{"formula": "Ga2SnO3", "sg": "P2/m", "xc": "r²SCAN+rVV10", "energy of formation [eV/atom]": -1.74}
{"formula": "MgHfZn2", "sg": "P3", "xc": "r²SCAN", "remark": "the magnetic order is undecided", "largest atomic moment [μB]": 0.64, "magnetisation [T]": 0.14, "size of the spin polarisation at Fermi level [%]": 2, "lead of parallel spins over the best other order [meV per magnetic atom]": 0.0}
{"formula": "Ni3AuS4", "sg": "R-3m", "xc": "r²SCAN", "bulk modulus [GPa]": 101}
{"formula": "PON", "sg": "I212121", "xc": "r²SCAN", "density [g/cm³]": 2.71, "energy above competing phases [meV/atom]": -56, "cohesive energy [eV/atom]": 4.96}
{"formula": "CoGa2Se3", "sg": "P-1", "xc": "r²SCAN+rVV10", "energy of formation [eV/atom]": -0.49}
{"formula": "Al2S3", "sg": "R-3c", "xc": "r²SCAN", "density [g/cm³]": 2.89, "energy above competing phases [meV/atom]": 38, "cohesive energy [eV/atom]": 4.42, "experiment": "density = 2.36 g/cm³ (γ); Al2S3 (P61): cohesive energy = 4.59 eV per atom (heats of formation)"}
{"formula": "Lu2NiO5", "sg": "C2/c", "xc": "r²SCAN+U", "volume [Å³/atom]": 11.0}
{"formula": "SiONH", "sg": "Cc", "xc": "a learned potential, on a structure that the potential relaxed and DFT didn't", "volume by a learned potential, on a structure that it relaxed and DFT didn't [Å³ per atom]": 11.99, "formation energy by a learned potential, on a structure that it relaxed and DFT didn't [eV per atom]": -1.647, "energy above rivals by a learned potential, on a structure that it relaxed and DFT didn't [meV per atom]": 23}
{"formula": "wurtzite BeTe", "xc": "r²SCAN+rVV10", "density [g/cm³]": 5.06, "cohesive energy [eV/atom]": 3.65, "experiment": "BeTe (F-43m): cohesive energy = 661 kJ/mol, or 3.43 eV per atom (heats of formation); BeTe (zincblende, F-43m): density = 5.09 g/cm³ (calculated density)"}
{"formula": "Mn2CuAl3", "sg": "P4/mmm", "xc": "r²SCAN", "energy of formation [eV/atom]": -0.29}
{"formula": "GeMoO4", "sg": "P213", "xc": "r²SCAN", "net moment [μB/atom]": 0.00}
{"formula": "Li2RhGeO6", "sg": "Pnn2", "xc": "HSE", "theoretical least direct gap [eV]": 1.47}
{"formula": "BaSrTiF6", "sg": "Pc", "xc": "r²SCAN+U", "net moment [μB/atom]": 0.00}
{"formula": "TiMn3RuP4", "sg": "Pmc21", "xc": "r²SCAN+rVV10", "volume [Å³/atom]": 14.5}
{"formula": "CsBa2Be2(BC4O12)(CO3)2", "sg": "I-42d", "xc": "HSE", "net moment [μB/atom]": 0.00}
{"formula": "AuGaZrO4", "sg": "P4/nmm", "xc": "r²SCAN", "energy of formation [eV/atom]": -2.12}